Computed values

a-InGaZnO$_4$, O atom (of a hydroxyl; neighbours Ga at 2.09 Å (which has 5 O), In at 2.11 Å (5 O), Zn at 2.23 Å (5 O); H at 0.991 Å; 0.99 Å from the defect) at interstitial H (charge +1; as a hydroxyl; nearest metals In at 2.5 Å, Ga at 2.6 Å, Ga at 2.7 Å, Zn at 2.7 Å and In at 3.0 Å) | r2SCAN ΔSCF (remark: a learned potential made the glass; without the cell's charged background, about 0.2 eV higher per unit of positive charge) | O 1s binding energy relative to the average for oxygen in the defect-free film: 1.57 eV
amorphous HfO$_2$ layer between (001)-oriented TiN electrodes, O atom (bonded to 2 Hf at 2.00 Å and 1 Ti at 2.04 Å; 2.9 Å from the defect's centre; 2.0 Å into the amorphous HfO2 from the electrode's outer plane) at O on N's site (in the electrode's outer plane) in a stack | r2SCAN ΔSCF (remark: atoms' shifts narrowly missed their lab check; one small model of the interface; the stack has a lower, rebuilt form) | O 1s core-level shift relative to the same atom in the defect-free structure: 0.08 eV
Si2N2O on Si(001), O atom (bonded to 2 Si at 1.61 to 1.66 Å with an angle of 132°; 0.1 Å into the Si from the interface) in a stack | HSE06 ΔSCF (remark: atoms' shifts narrowly missed their lab check; one small model of the interface; includes this model's interface dipole) | core-level shift (CLS) of O 1s from its mean binding energy at interior sites of the amorphous Si$_2$N$_2$O: 0.22 eV
ZnO, Bi$_{\mathrm{Zn}}$, charge +1, atom: O with 3 Zn at 1.99 to 2.01 Å and 1 Bi at 2.21 Å, 2.2 Å from the defect | HSE06 ΔSCF on r2SCAN geometries (remark: such values missed their lab check) | O 1s binding energy shift with respect to the pristine bulk: 0.42 eV
amorphous SiO$_2$ surface with OH at an areal density of 4.1 nm⁻², O atom (in C4H11OSi; bonded to C and Si; accepting an H bond from O) of the adsorbed product of the step O-H* + SiMe3(OEt) → O-SiMe2(OEt)* + CH4, 0.69 nm⁻² coverage | HSE06 ΔSCF on r2SCAN+rVV10 geometries (remark: not checked against measurements; one small patch, and a learned potential made the glass; the surface is metastable, as it has a lower form; the product may have lower forms) | core-level O 1s binding-energy shift (relative to O bonded to C and Si in gaseous SiMe3(OEt)): 0.63 eV
SiO2 on Si(110), O atom (bonded to 1 H at 0.97 Å and 2 Si at 1.74 to 1.87 Å; bonded to the added H; 1.0 Å into the amorphous SiO2 from the interface) at interstitial H (charge +1; 1.2 Å into the amorphous SiO2 from the interface) in a stack | PBEsol ΔSCF on HSE06 geometries (remark: atoms' shifts narrowly missed their lab check; one small model of the interface) | O 1s core-level shift relative to the same atom in the defect-free structure: 3.11 eV | initial-state component of the O 1s CLS vs. the same atom in the defect-free cell: 2.91 eV | O 1s chemical shift due to final-state effects, relative to the same atom in the defect-free system: 0.20 eV
OH-terminated m-HfO$_2$(-111) (terminal OH: 2.3 nm⁻², bridging OH: 2.3 nm⁻²), O atom (in C5H6HfO; bonded to H and Hf, and to Hf of the surface) of the adsorbed product of the step (O)2Hf(C5H5)(NMe2)* + H2O → (O)2Hf(C5H5)(OH)* + HNMe2 (earlier: HfCp(NMe2)3 binds at O-H and loses NMe2 as HNMe2, then the grafted group loses NMe2 as HNMe2 to another O-H), 0.76 nm⁻² coverage | PBEsol ΔSCF on r2SCAN+rVV10 geometries (remark: not checked against measurements; the product may have lower forms) | E$_B$(O 1s) − E$_B$(O 1s of O bonded to 2 H in gas-phase H$_2$O): -3.34 eV
(111)-oriented bixbyite In$_2$O$_3$ with a bare surface, O atom (in C5H7O2; bonded to C, and to In of the surface; one of 2 alike) of reacted acetylacetone (enol) (split into C5H7O2 (on In) and H (on O)), 0.56 nm⁻² coverage | r2SCAN ΔSCF on r2SCAN+rVV10 geometries (remark: not checked against measurements; other products may be lower) | O 1s BE shift (ref. C-bonded O in Hacac gas): -0.46 eV | initial-state part of the O 1s shift (relative to O bonded to C in gaseous Hacac): 0.96 eV | final-state (screening) part of the O 1s shift (relative to O bonded to C in gaseous Hacac): -1.42 eV